According to r2SCAN meta-GGA, a Zn atom (neighbours O at 1.86, 1.96 and 2.02 Å; nearest metal Zn at 2.99 Å; 2.1 Å from the defect) at an O vacancy (charge +1; the missing O was bonded to 1 Ga and 3 Zn; nearest metals Zn at 1.9 Å, Zn at 1.9 Å, Ga at 2.0 Å, Zn at 2.1 Å and Zn at 3.7 Å) in a-GaZnO (Ga:Zn = 1:1) (remark: not checked against measurements; a learned potential made the glass; the isotropic part lacks core polarization; this form is never the stable one in HSE06) has an isotropic part of the ⁶⁷Zn hyperfine interaction of 40.3 MHz, a principal ⁶⁷Zn HFCC (smallest in magnitude) of 35.1 MHz, a principal ⁶⁷Zn HFCC (middle in magnitude) of 37.2 MHz and a ⁶⁷Zn hyperfine coupling A$_{zz}$ (largest-magnitude principal value) of 48.6 MHz.
At the RPBE + Boltzmann transport with electron-phonon scattering level, Cs in Im-3m (remark: the same calculation in r2SCAN missed its lab check on Hall coefficients for a constant mean free path) shows a weak-field ordinary Hall coefficient at 295 K of -7.80 ×10⁻¹⁰ m³/C and a Hall mobility limited by electron-phonon scattering at T = 295 K of 26 cm²/Vs.
At the B2GP-PLYP-D3(BJ)//ωB97X-D3(BJ) level, dissociative ionization of gaseous ZnF(OH) to ZnF⁺ + OH + 2e⁻ by electron impact (remark: not checked against measurements) shows a thermochemical onset at 0 K of 13.53 eV.
According to r2SCAN-D4//ωB97X-D3(BJ), gaseous SiH(NEt2)2 (name: bis(diethylamido)hydridosilicon) (remark: not checked against measurements) has an IE_v of 6.44 eV, an adiabatic IE of 5.30 eV, a vertical electron affinity of 0.15 eV, an adiabatic electron affinity E$_{ea}$ of 0.93 eV and a VDE of the anion of 1.73 eV.
According to PBEsol on HSE06 geometries, S on Si's site next to interstitial Cl in diamond cubic Si in Fd-3m (charge 0, spin 1/2, about Cs symmetry, nucleus: Si with 1 Cl at 2.09 Å and 3 Si at 2.32 to 2.34 Å, 4.77 Å from the atom with the most spin) has a net unpaired spin inside the atomic Voronoi polyhedron of 0.048 electrons.
According to HSE06 hybrid DFT, an N dangling bond (backed by two Si) with added H near the interface of SiO2 on Si3N4 (5.1 Å into the a-Si$_{3}$N$_{4}$ from interface 1) (remark: one site in one model; shallow levels aren't counted; a lower structure may be missing) has a stable defect charge from VBM to CBM of amorphous Si$_{3}$N$_{4}$ of 0.00 e.
According to r2SCAN meta-GGA, a Ga atom (bonded to 4 O; 3.88 Å from the defect) at interstitial H (charge +1; as a hydroxyl; nearest metals Ga at 2.5 Å, Zn at 2.7 Å, In at 2.8 Å, Ga at 3.4 Å and Ga at 3.4 Å) in amorphous indium gallium zinc oxide with an atomic ratio of In:Ga:Zn = 1:3:2 (remark: such values missed their lab check; a learned potential made the glass) has a nuclear quadrupole coupling constant C_Q of ⁷¹Ga of 15.0 MHz and a quadrupolar asymmetry of 0.81.
At the HSE06 on r2SCAN geometries level, an O vacancy (charge +1; the missing O was bonded to 1 In and 3 Zn; nearest metals In at 1.9 Å, Zn at 2.3 Å, Zn at 2.3 Å, Zn at 2.5 Å and Ga at 3.8 Å) in a-InGaZnO$_{4}$ at a low density of 5.24 g/cm³ (remark: not checked against measurements; a learned potential made the glass; this form is never the stable one in HSE06) shows an RMS field spread σ$_{B}$ of the whole In, Ga and H EPR hyperfine pattern about its center of gravity of 349.6 mT, an rms EPR linewidth ΔB$_{rms}$ (whole pattern, In, Ga and H hyperfine structure, top-contributing nucleus left out) of 7.6 mT and an unpaired-spin participation ratio relative to the cell size (about 170 atoms) of 0.036.
According to r2SCAN meta-GGA, a free-standing 0.49 nm diameter [100] nanowire of tantalum phosphide (TaP) in I4$_{1}$md (4 atoms/cell, cell formula Ta$_{2}$P$_{2}$) has a mean relative bond-length change Δd/d$_{0}$ on relaxing the ideal bulk-truncated structure of -1.6 % and a max. NW cross-sectional width (nucleus to nucleus) of 3.7 Å.
According to r2SCAN+rVV10, a freestanding (001)-oriented HfO$_{2}$ thin film 6 cation layers thick, cut from the ferroelectric orthorhombic Pca2_1 phase (polar axis ∥ c, per 1×2 cell of 52 Å²: 2 OH⁻ on the positive face, 2 H⁺ on the negative face, 2 Lu-for-Hf substitutions, 1 O vacancy, with Lu in the surface cation layer at the positive end of the polarization) (remark: this method missed its lab check; includes a lasting rearrangement of the host) has a segregation energy from the film's middle (negative if favorable) of 0.023 eV per Lu.
According to DFT (PBEsol), Cl$_{i}$ migration in zinc-blende gallium arsenide (path: the lowest for long-range travel, charge +1) (remark: a rival form or path lies close; the same calculation in r2SCAN missed its lab check) has a minimum eigenvalue of ΔP$_{ij}$ = P$_{ij}$(saddle) − ⟨P$_{ij}$(ground state)⟩, averaged over orientations, P being the elastic dipole tensor (positive for expansion) of -0.3 eV, a middle eigenvalue of ΔP = P$_{saddle}$ − ⟨P$_{ground}$ state⟩, with ⟨ ⟩ the average over orientations (positive for lattice expansion) of 0.7 eV and a highest principal value of the activation elastic dipole tensor (saddle point minus orientation-averaged ground state, positive for expansion) of 5.5 eV.
According to CCSD(T)//ωB97X-D3(BJ), the gas-phase dissociation GeH2Et → GeH2 + C2H5 (remark: not checked against measurements) has a bond cleavage energy at 0 K of 2.01 eV.
At the ωB97X-D3(BJ) level, gaseous SiCl2(OSiMe3)⁺ (singlet, cation of: dichloro(trimethylsiloxo)silicon) shows a ZPE correction of 3.299 eV.
According to ωB97M-V//PBE0-D3(BJ), the gas-phase reaction BiH2(NH2) → BiH + NH3 (remark: not checked against measurements; spin-orbit coupling is treated only roughly) has a ΔH_298K for the reaction of -30.1 kJ/mol, a reaction free energy at 298 K and 1 bar of -64 kJ/mol, a reaction free energy at 500 K and 1 bar of -86 kJ/mol and a reaction free energy at 700 K and 1 bar of -107 kJ/mol.
According to rev-vdW-DF2//r2SCAN+rVV10, bis(ethylcyclopentadienyl)ruthenium adsorbed on a full inhibitor layer of HCOOH (bound by HCOOH + NH2* → CHO2* + NH3; 4.3 per nm²) on amorphous Si$_{3}$N$_{4}$ surface with 4.3 NH$_{2}$ nm⁻² and 4.3 NH nm⁻² (in-plane cell area 1.16 nm²) (remark: not checked against measurements; one patch of a glass that a learned potential made; the slab has a lower form) has an energy of molecular adsorption, with negative values meaning bound of -0.98 eV.
At the r2SCAN+rVV10 level, HfO$_{2}$:Pb (Pca2₁, 6.25% cation-site substitution, 3.12% of O sites vacant for charge balance) (0 GPa, one Hf$_{30}$Pb$_{2}$O$_{62}$ quasirandom supercell, spatially uniform +P to −P switching, tetragonal pathway) (remark: this method missed its lab check; the tetragonal structure is distorted; real films switch at far lower fields) shows an intrinsic switching field from the maximum slope of the energy path, forward of 22.5 MV/cm and an intrinsic switching field from the maximum slope of the energy path, backward of 14.7 MV/cm.
At the r2SCAN meta-GGA level, Ni diffusion along the Σ9 (114)[1-10] symmetric tilt grain boundary in bcc W (remark: this method missed its lab check) shows a Q along [1$\bar{1}$0] (formation + migration) of 1.91 eV.
According to ωB97M-V/SMD//B3LYP-D4 with 12 explicit outer waters, the aqueous equilibrium [CeF3(H2O)5]⁺ + F⁻ ⇌ [CeF4(H2O)4] + H2O (remark: this method missed its lab check; the method's mean absolute error on like measurements is 1.8 log units) has a log10 of the stability constant at 25 °C of 4.6 and a standard-state reaction Gibbs free energy (25 °C) of -26.0 kJ/mol.
At the r2SCAN meta-GGA level, an O atom (bonded to 1 In and 2 Ga; 2.83 Å from the defect) at interstitial H (charge +1; as a hydroxyl; nearest metals In at 2.7 Å, Ga at 2.7 Å, In at 2.7 Å, Ga at 2.8 Å and In at 2.9 Å) in amorphous In-Ga oxide (In:Ga = 1:1) (remark: such values missed their lab check; a learned potential made the glass; includes a lasting rearrangement of the glass) shows a NQCC C_Q for ¹⁷O of 6.66 MHz and a quadrupolar asymmetry of 0.17.
At the PBE0-D3(BJ)//ωB97X-D3(BJ) level, gas-phase dissociative attachment (e + Cd(OH)$_{2}$ → OH + Cd(OH)⁻) (remark: not checked against measurements) shows a thermochemical onset at 0 K of 1.69 eV.
At the rev-vdW-DF2 level, RuO3 adsorbed on Ru(0001) precovered with 3.9 C per nm² (1.02 nm² cell) (remark: the layer rearranges into a higher form than its reference, and a lower one may exist; an adsorbed state may be short-lived; the search may have missed a lower arrangement of the layer) shows a Bader net charge Q$_{ads}$ of -1.03 e, a Δφ on adsorption of 0.03 eV and a maximum harmonic vibrational wavenumber of the adsorbate of 719 cm⁻¹.
According to r2SCAN-D4//ωB97X-D3(BJ), the gas-phase ion-pair formation e⁻ + GaMe(OSiMe3) → GaMe⁺ + OSiMe3⁻ + e⁻ (remark: not checked against measurements) has a thermochemical onset at 0 K of 8.10 eV.
According to scalar-relativistic MP2, an isolated neutral Cr–In atom pair (lowest state found, referenced to the free atoms) (remark: not checked against measurements) has a pair potential V(r) at r = 2.6 Å of -0.714 eV.
At the r2SCAN on r2SCAN+rVV10 geometries level, a C atom (in CO2; bonded to 2 O, and to O of the surface) of reacted CO2 (turned into CHO3 (with OH from the slab, on Hf)) on hydroxylated monoclinic HfO2(-111), with 2.3 terminal OH and 2.3 bridging OH per nm² (coverage 0.76 per nm²) (remark: other products may be lower; less sure, as electrons probably drifted into a level that the hole pulls down) shows an atoms-in-molecules (AIM) charge on C with the core vacancy present and its charge counted of 1.00 e and an extra electrons in the adsorbate's Bader volumes with the core hole relative to the ground state (overestimate of charge transfer) of 0.87.
According to optB88-vdW//rev-vdW-DF2, the reaction C2H2* → 2 CH* on N-terminated ε-TaN(10-11) (remark: not checked against measurements) has a surface reaction energy ΔE, each adsorbate in its own cell of -0.47 eV.
According to r2SCAN+rVV10, the band of the bend of NH bonded to three Al (the lower in wavenumber of 2 such; 2 modes per cell) at the reacting site before the step N-H* + HfCl4 → N-HfCl3* + HCl on AlN(10$\bar{1}$0) surface with each top-layer Al capped by one NH$_{2}$ and each top-layer N by one H (0.9 nm² per periodic cell) has an intensity-weighted band center in the harmonic approximation of 940 cm⁻¹.
At the PBEsol at r2SCAN's lattice level, the P-Cl pair (PC–ClC) in 4H-silicon carbide (4H polytype, charge -1, C1 symmetry, local vibrational mode: the 2nd highest of 2, in a phonon gap) (remark: its lab check passed, but had no case like this) shows a harmonic frequency ω of 626 cm⁻¹.
According to optB88-vdW//rev-vdW-DF2, the surface reaction CH$_{3}$N(CH$_{2}$)CHCN(CH$_{3}$)CH$_{3}$* + O* ⟶ CH$_{3}$N(CH)CHCN(CH$_{3}$)CH$_{3}$* + OH* on the Co(0001) slab (remark: the same calculation in rev-vdW-DF2 missed its lab check) has an activation energy relative to the separately adsorbed reactants of 1.30 eV.
According to r2SCAN+rVV10, tetragonal (P42/nmc) HfO2 with Sc on 12.5% of the cation sites and compensating vacancies on 3.12% of the O sites (clamped to the polar phase's (001) plane at -2% biaxial strain, in its own lowest orientation, one quasi-random Hf28Sc4O62 cell) (remark: this method missed its lab check; the tetragonal cell is distorted, and is tetragonal only on average) has an average low-frequency dielectric constant at constant strain of 32.6, an out-of-plane static dielectric constant at fixed strain, with the fourfold axis along the film normal of 19.8, a smallest principal static relative permittivity, strain-clamped of 19.8, an intermediate principal clamped static permittivity ε^S of 35.3 and a maximum principal value of the clamped static dielectric tensor (constant strain) of 42.6.
At the ωB97M-V//ωB97X-D3(BJ) level, the gas-phase dissociative electron attachment e⁻ + AlHMe2 → AlHMe + CH3⁻ (remark: not checked against measurements) shows a thermochemical onset at 0 K of 3.57 eV.
At the HSE06 hybrid DFT level, a substitutional Cl atom (ClC) in carbon (C) in Fd$\bar{3}$m (+2 charge state with 1 unpaired e⁻) (remark: from a small supercell, whose images affect the defect strongly; the force constants are rough) shows a spring constant along the Cl–C axis for each of the 3 nearest C atoms of 11.2 eV/Å² and a bond-stretching force constant k between Cl and its 4th closest C atom of 13.6 eV/Å².
At the ωB97M-V//ωB97X-D3(BJ) level, dissociative electron ionisation of an isolated WO molecule into W⁺, neutral O and 2 outgoing electrons (remark: not checked against measurements; includes a large, rough spin-orbit shift; a ground state's spin is unsure) shows a thermochemical onset at 0 K of 14.89 eV.